amorphous InGaZnO₄ generated with a cooling rate of 270 K/ps, In atom (bonded to 6 O at 2.11 to 2.39 Å), defect-free quenched configuration #3
functional: LAK on r2SCAN geometries
remark: such values missed their lab check, which had only other elements; a learned potential made the glass
¹¹⁵In quadrupolar coupling constant C_Q: -225 MHz